Be/SiGe (100) Schottky contact by r2SCAN with HSE06 band edges => Ec − EF at the interface 0.773 eV, EF − Ev at the interface 0.261 eV
fcc Ag (111) deposited on α-SnWO4 (010) by r2SCAN+rVV10 with HSE06 band edges (remark: this method failed a lab check: a barrier's change between two metals on one substrate) => Ec − EF at the interface 0.223 eV, EF − Ev at the interface 1.55 eV
A15 Nb3Au (111) deposited on orthorhombic AgCu2PS4 (010) by r2SCAN+rVV10 with HSE06 band edges (remark: this method failed a lab check: a barrier's change between two metals on one substrate) => Ec − EF at the interface 1.75 eV, EF − Ev at the interface 0.747 eV
hexagonal TaB2 (10-11) deposited on cubic GaP (110) by r2SCAN+rVV10 with HSE06 band edges (remark: this method failed a lab check: a barrier's change between two metals on one substrate) => Ec − EF at the interface 1.01 eV, EF − Ev at the interface 1.21 eV
hexagonal C (0001) deposited on palmierite-type Sr3V2O8 (0001) by r2SCAN+rVV10 with HSE06 band edges (remark: this method failed a lab check: a barrier's change between two metals on one substrate) => Ec − EF at the interface 3.94 eV, EF − Ev at the interface 1.30 eV
fcc Rh (100) deposited on cubic TiCoSb (100) by r2SCAN+rVV10 with HSE06 band edges (remark: this method failed a lab check: a barrier's change between two metals on one substrate) => Ec − EF at the interface 0.712 eV, EF − Ev at the interface 0.688 eV
Fm-3m TiN(100) on Pnnm In4Se3(010) by r2SCAN+rVV10 with HSE06 band edges (remark: this method failed a lab check: a barrier's change between two metals on one substrate) => Ec − EF at the interface -0.159 eV, EF − Ev at the interface 0.782 eV
cubic ScS (100) deposited on rock-salt KF (100) by r2SCAN+rVV10 with HSE06 band edges (remark: this method failed a lab check: a barrier's change between two metals on one substrate) => Ec − EF at the interface 0.205 eV, EF − Ev at the interface 8.20 eV
tetragonal TaO2 (100) deposited on scheelite CaWO4 (101) by r2SCAN+rVV10 with HSE06 band edges (remark: this method failed a lab check: a barrier's change between two metals on one substrate) => Ec − EF at the interface 0.703 eV, EF − Ev at the interface 4.88 eV
P63/mmc Mg(0001) on R-3m KPrO2(0001) by r2SCAN+rVV10 with HSE06 band edges (remark: this method failed a lab check: a barrier's change between two metals on one substrate; 4f levels left out) => Ec − EF at the interface 4.28 eV, EF − Ev at the interface 0.743 eV
YSi/InP (100) Schottky contact by r2SCAN with HSE06 band edges (remark: this method failed a lab check: a barrier's change between two contacts on one III–V crystal; this method failed a lab check: a barrier's change between two nitrides or other such compounds on Si or Ge) => Ec − EF at the interface 0.168 eV, EF − Ev at the interface 1.17 eV
Ir (100)/single-layer arsenene contact by r2SCAN+rVV10 with HSE06 band edges (remark: the sheet didn't stay whole; this method failed a lab check: a barrier's change between two contacts, against spectra) => Ec − EF at the interface 0.884 eV, EF − Ev at the interface 1.22 eV
I4/mmm In(001) on Pm-3m Mg3NF3(100) by r2SCAN+rVV10 with HSE06 band edges (remark: this method failed a lab check: a barrier's change between two metals on one substrate) => Ec − EF at the interface 2.09 eV, EF − Ev at the interface 3.40 eV
α-Pt2Si (112) deposited on palmierite-type Ba3P2O8 (01-15) by r2SCAN+rVV10 with HSE06 band edges (remark: this method failed a lab check: a barrier's change between two metals on one substrate) => Ec − EF at the interface 3.48 eV, EF − Ev at the interface 3.58 eV
Pm-3m RuAl(100) on Fm-3m MgO(100), fit 2 by r2SCAN+rVV10 with HSE06 band edges (remark: this method failed a lab check: a barrier's change between two metals on one substrate) => Ec − EF at the interface 3.12 eV, EF − Ev at the interface 3.57 eV
ZrSiTe/single-layer BiOI contact by r2SCAN+rVV10 with HSE06 band edges (remark: this method failed a lab check: a barrier's change between two contacts, against spectra) => Ec − EF at the interface 0.115 eV, EF − Ev at the interface 1.94 eV
Pm-3m SrHg(100) on I4/mmm SrO2(001) by r2SCAN+rVV10 with HSE06 band edges (remark: this method failed a lab check: a barrier's change between two metals on one substrate) => Ec − EF at the interface 1.35 eV, EF − Ev at the interface 3.36 eV
hexagonal TaS2 (0001) deposited on cuprite Cu2O (111) by r2SCAN+rVV10 with HSE06 band edges (remark: this method failed a lab check: a barrier's change between two metals on one substrate) => Ec − EF at the interface 1.09 eV, EF − Ev at the interface 0.858 eV
CaF2 (111) covered by Ca (111) by r2SCAN+rVV10 with HSE06 band edges => Ec − EF at the interface 1.69 eV
P63/mmc V2AlC(0001) on P42/nmc ZrO2(100), fit 2 by r2SCAN+rVV10 with HSE06 band edges (remark: this method failed a lab check: a barrier's change between two metals on one substrate) => Ec − EF at the interface 1.21 eV, EF − Ev at the interface 4.48 eV
I4/mmm MoSi2(001) on P3121 GeO2(01-11), fit 2 by r2SCAN+rVV10 with HSE06 band edges (remark: this method failed a lab check: a barrier's change between two metals on one substrate) => Ec − EF at the interface 1.48 eV, EF − Ev at the interface 3.96 eV
Ho/AlP (110) Schottky contact by r2SCAN with HSE06 band edges (remark: this method failed a lab check: a barrier's change between two contacts on one III–V crystal; this method failed a lab check: a barrier's change between two nitrides or other such compounds on Si or Ge; 4f levels left out) => Ec − EF at the interface 0.393 eV, EF − Ev at the interface 1.86 eV
I4/mcm V5Si3(110) on I-42m Ag2BaGeS4(001), fit 2 by r2SCAN+rVV10 with HSE06 band edges (remark: this method failed a lab check: a barrier's change between two metals on one substrate) => Ec − EF at the interface 0.575 eV, EF − Ev at the interface 1.05 eV
hexagonal Zr (0001) deposited on cubic MgAl2O4 (111) by r2SCAN+rVV10 with HSE06 band edges (remark: this method failed a lab check: a barrier's change between two metals on one substrate) => Ec − EF at the interface 2.33 eV, EF − Ev at the interface 4.94 eV